Computed values

Q: What does PET-OMat-S (machine-learned potential) give for a (100)-oriented surface of Sn2HgBi2 (P4/mbm) (t_film = 12.9 Å)?
A: The surface energy σ is 0.19 J/m2.

Q: What does HSEsol give for a (100)-oriented surface of Zn2GaPN4 (I-4) (t_film = 8.9 Å) (remark: doubtful: it includes the strain energy of another functional's geometry)?
A: The surface energy σ is 3.08 J/m2.

Q: What does MACE-MPA-0 (machine-learned potential) give for a (100)-oriented surface of Fe4Ni5 (I4/mmm) (t_film = 15.0 Å)?
A: The surface energy σ is 2.67 J/m2.

Q: What does BLYP give for a (100)-oriented surface of MgH2OCl2 (Pnma) (t_film = 4.4 Å) (remark: doubtful: it includes the strain energy of another functional's geometry)?
A: The surface energy σ is 0.19 J/m2.